Formula; Symmetry; System; measured; Theory; Remark; Result
monoclinic HfO₂; -; Hᵢ–Hᵢ, net spin 1 μB at charge +1 and 0 μB at charge 0, in a metastable form at charge +1; -; DD-r²SCAN; one charge is never the lowest (negative U); "E(1+/0) - E_VBM 1.92 eV; E_CBM - E(1+/0) 4.66 eV"
4H-SiC; P6₃mc; Zr_C, on the 2a site with 4 Si neighbours at a mean 1.89 Å; -; HSE06; "less sure for a partly filled d or f shell; the host's gap may be too narrow"; "E(0/1-) - E_VBM 2.76 eV; E_CBM - E(0/1-) 0.38 eV"
monoclinic ZrO2; P21/c; Ge on Zr's site next to a vacancy of O, in its lowest form at each charge; -; HSE06; "its two charges lie on unlike sites or axes; not checked against measurements"; "E(2+/0) - E_VBM 3.13 eV; ∂(ε(+2/0) − E_VBM)/∂P 16 meV/GPa; ∂(E_CBM − ε(+2/0))/∂P -20 meV/GPa"
rhombohedral YOF; -; Taᵢ; -; HSE06; "a lower state may be missing; spin-orbit coupling matters here, and is left out; less sure for a partly filled d or f shell; an unsure finite-size correction; the host's gap may be too narrow; this method missed its lab check"; "E(5+/3+) - E_VBM 2.57 eV; E_CBM - E(5+/3+) 4.06 eV"
substrate-free 1L 2H-WS₂ with one Mo adatom; -; -; -; HSE06; "the carrier is lower when delocalised; the same atoms are lower as another defect; such values missed their lab check"; "E(0/1-) - E_VBM 2.72 eV; E_CBM - E(0/1-) -0.35 eV; absolute (0/-1) transition level (vacuum level = 0) -3.40 eV"
ZnTe; F-43m; P on Te's site; ZnTe (F-43m): defect level above the valence band = 63.5 meV (for P, acceptor), defect level above the valence band = 63 meV (for P, acceptor, anion site); HSE06 + a hydrogenic model with r²SCAN's band mass; "spin-orbit coupling matters here, and is left out; not checked against measurements"; "E(0/1-) - E_VBM 0.07 eV; E_CBM - E(0/1-) 2.25 eV"
β-Si₃N₄; P6₃/m; Feᵢ, net spin 3 μB at charge -1 and 2 μB at charge -2, in a metastable form at charge -1; -; DD-r²SCAN; -; "E(1-/2-) - E_VBM 5.09 eV; E_CBM - E(1-/2-) 1.86 eV"
GaN; -; Pt_Ga, net spin 2 μB at charge -1 and 1 μB at charge -2; -; r²SCAN; "one charge would lose its carrier to a band; this method missed its lab check"; "E(1-/2-) - E_VBM 2.54 eV; E_CBM - E(1-/2-) -0.17 eV"